Within HSE, NaPbCd2Cl8 (space group P2/m) is found to have a calculated band-gap energy of 0.2 eV.
C12H13N3 (space group P-1) was studied in r2SCAN+rVV10, where its calculated band-gap energy equals 2.6 eV.